DFT results

At the PBEsol level, hexagonal Mg7Zn (P-6m2) (ε = +1% along [1-100], all other strain components zero) (remark: doubtful) shows a N(E) within ~0.2 eV of E_F of 0.330 states/eV per atom.
According to optB88-vdW, monoclinic PtPdNi2SiGe3 (Pm) has a N(E) within ~0.2 eV of E_F of 0.348 states/eV per atom.
According to PBEsol, NbAlN (P4/nmm) has a N(E) within ~0.2 eV of E_F of 0.369 states/eV per atom.
At the TM level, rhombohedral ZrNb3CrN5 (R3m) shows a N(E) within ~0.2 eV of E_F of 0.425 states/eV per atom, a spin polarization around the Fermi energy of -2.63 % and a maximum spin magnetic moment on a single atom of 2.479 Bohr magnetons.
According to SOGGA, monoclinic Cu2Ge2PBi3 (C2) (at the lattice parameters of Cu2Sn2PBi3) has a N(E) within ~0.2 eV of E_F of 0.304 states/eV per atom.
According to PBEsol, tetragonal Ti4RuRh (P4/mmm) has a N(E) within ~0.2 eV of E_F of 0.744 states/eV per atom.
According to LAK, trigonal NbRe2S4Se2 (P3m1) has a N(E) within ~0.2 eV of E_F of 0.668 states/eV per atom.
According to r2SCAN, hexagonal LiB (lithium monoboride) (P6_3/mmc) has a N(E) within ~0.2 eV of E_F of 0.152 states/eV per atom.
At the vdW-DF2 level, monoclinic Sr2PtI (P2_1/m) shows a N(E) within ~0.2 eV of E_F of 0.398 states/eV per atom.
Measurements on Ni3Al (L1_2, Pm-3m) find a shear modulus of 77.3 GPa and a Poisson's ratio of 0.3. Measurements on Ni3Al (γ', Pm-3m) find a Young's modulus of 201 GPa (polycrystalline average). According to HSE03, orthorhombic Ni3Al (trinickel aluminide) (Cmmm) has a N(E) within ~0.2 eV of E_F of 0.481 states/eV per atom, a Hill-averaged shear modulus G_H of 71.24 GPa, a Hill-averaged Young's modulus of 190.0 GPa, a total-energy difference E − E_Pm-3m of 159.6 meV atom⁻¹, a Hill-averaged Poisson ratio of 0.333 and a longitudinal wave speed c_L in a polycrystal of 6.111 km s⁻¹.
At the SCAN level, orthorhombic MnFe2Ni5 (Cmmm) shows a N(E) within ~0.2 eV of E_F of 0.658 states/eV per atom, a spin polarization around the Fermi energy of -54.57 % and a maximum spin magnetic moment on a single atom of 3.383 Bohr magnetons.
According to r2SCAN, orthorhombic TiMoAs2 (Pmc2_1) has a N(E) within ~0.2 eV of E_F of 0.407 states/eV per atom.
According to optB86b-vdW, orthorhombic RhCu2Al4 (Cmmm) ((001)-plane biaxial strain: -1%) has a N(E) within ~0.2 eV of E_F of 0.246 states/eV per atom.
According to rSCAN, trigonal Hf2Zr3N4 (P-3m1) ((0001)-plane biaxial strain: +3%) (remark: doubtful: the average over energy may be far from the value at the Fermi level itself, and can even change the other way) has a N(E) within ~0.2 eV of E_F of 0.423 states/eV per atom.
According to HSEsol, Pt4Pd4Ga (I4/mmm) (on the lattice of Pt4Ni4Ga) has a N(E) within ~0.2 eV of E_F of 0.646 states/eV per atom.
At the SOGGA level, In2SnGeTe4 (P2/m) shows a N(E) within ~0.2 eV of E_F of 0.417 states/eV per atom.